Computed values

Crystal; System; Method; Remark; Adsorption energy penalty vs. the clean surface (positive = weaker binding) [eV]
Rh(CH₂CHCH₂)₃ adsorbed on Rh(111) already carrying 12.7 H adatoms per square nanometre; 1.57 nm² surface supercell; optB88-vdW//rev-vdW-DF2; "the same calculation in rev-vdW-DF2 missed its lab check on clean surfaces; an adsorbed state may be short-lived; it may split as it lands; it binds differently on the clean surface"; 0.63
Ru(acac)2(CO)2 adsorbed on Ru(10-15) precovered with 5.9 CO per nm²; 1.69 nm² cell, acac: acetylacetonate; rev-vdW-DF2; "this method missed its lab check on clean surfaces; an adsorbed state may be short-lived; it binds differently on the clean surface"; 0.76
O adsorbed on the Ir(211) surface with 1.6 preadsorbed EtCp ligands per nm²; 1.82 nm² surface supercell; r2SCAN+rVV10//rev-vdW-DF2; "the same calculation in rev-vdW-DF2 missed its lab check on clean surfaces; the clean surface's cell may differ in width"; -0.03
Al/Ni-terminated NiAl(110) precovered with 3.0 (EtCp) per nm², with AlI₃ adsorbed; 1.64 nm² surface supercell; rev-vdW-DF2; "this method missed its lab check on clean surfaces; an adsorbed state may be short-lived; it may split as it lands; the clean surface's cell may differ in width; it binds differently on the clean surface"; 0.40
SiHCl₃/CoSi₂(111) (Si-terminated) with 3.4 EtCp/nm² preadsorbed; 1.49 nm² surface supercell; rev-vdW-DF2; "this method missed its lab check on clean surfaces; the layer has a lower arrangement that the search missed; the clean surface's cell may differ in width"; -0.03
CH₂CH₂I adsorbed on Mo(110) already carrying 10.7 O adatoms per square nanometre; 1.12 nm² surface supercell; r2SCAN+rVV10//rev-vdW-DF2; "the same calculation in rev-vdW-DF2 missed its lab check on clean surfaces; the layer rearranges into a higher form than its reference, and a lower one may exist; an adsorbed state may be short-lived; the layer has a lower arrangement that the search missed"; -0.04
SiH3N(CH3)2 adsorbed on Si-terminated TaSi2(10-12) precovered with 6.5 I per nm²; 1.53 nm² cell; rev-vdW-DF2; "this method missed its lab check on clean surfaces; the surface itself rearranges; an adsorbed state may be short-lived; it may split as it lands; the search may have missed a lower arrangement of the layer; it binds differently on the clean surface"; 1.22
SiH3SiH2SiH2 adsorbed on Si-terminated NbSi2(10-12) precovered with 5.2 I per nm²; 1.53 nm² cell; r2SCAN+rVV10//rev-vdW-DF2; "the same calculation in rev-vdW-DF2 missed its lab check on clean surfaces; the layer rearranges into a higher form than its reference, and a lower one may exist; an adsorbed state may be short-lived"; 1.02
Al(C2H5)3 adsorbed on Al-terminated RuAl(100) precovered with 1.9 dmbd per nm²; 1.61 nm² cell, dmbd: 2,3-dimethylbutadiene; rev-vdW-DF2; "this method missed its lab check on clean surfaces; the clean surface's cell may differ in width"; 0.73
Si₂H₆* on Ni/Si-terminated NiSi(111) precovered with 6.9 Cl*/nm²; 1.16 nm² surface supercell; RPBE//rev-vdW-DF2; "the same calculation in rev-vdW-DF2 missed its lab check on clean surfaces; an adsorbed state may be short-lived; it binds differently on the clean surface"; 0.20
MoOCl4 adsorbed on Si-terminated tetragonal MoSi2(112) precovered with 6.5 CH3 per nm²; 1.24 nm² cell; RPBE//rev-vdW-DF2; "the same calculation in rev-vdW-DF2 missed its lab check on clean surfaces; the surface itself rearranges; the layer rearranges into a higher form than its reference, and a lower one may exist; an adsorbed state may be short-lived; it may split as it lands; the layer has a lower arrangement that the search missed; may include a further rebuilding of the surface"; 3.21
SiI₃* on Co/Si-terminated CoSi(100) precovered with 7.7 O*/nm²; 1.17 nm² surface supercell; r2SCAN+rVV10//rev-vdW-DF2; "the same calculation in rev-vdW-DF2 missed its lab check on clean surfaces; the surface itself rearranges; the energy of spin polarization is rev-vdW-DF2's; the layer rearranges into a lower form than its reference; an adsorbed state may be short-lived; the layer has a lower arrangement that the search missed; the slab's lower magnetic state isn't used"; 0.28
Si2H6 adsorbed on Si-terminated Mo3Si(110) precovered with 14.8 F per nm²; 1.35 nm² cell; rev-vdW-DF2; "this method missed its lab check on clean surfaces; the surface itself rearranges; the layer rearranges into a lower form than its reference; it may split as it lands; an adsorbate has partly split; may include a further rebuilding of the surface; it binds differently on the clean surface"; 1.42
AlH(CH₃)₂ on Al-terminated θ-CuAl₂(001) at a dmap precoverage of 2.2 per nm²; 1.83 nm² cell, dmap: 1-dimethylamino-2-propoxide; rev-vdW-DF2; "this method missed its lab check on clean surfaces; the layer rearranges into a higher form than its reference, and a lower one may exist; the clean surface's cell may differ in width; it binds differently on the clean surface"; 0.18